r²SCAN+rVV10 gives monoclinic P21/c Hf0.25Zr0.75O2 with 3.12% cation-site Ca doping and 1.56% of O sites vacant for charge compensation (zero stress, one Zr24Hf7CaO63 special quasirandom structure (SQS)) an average bond length of Zr of 2.137 Å.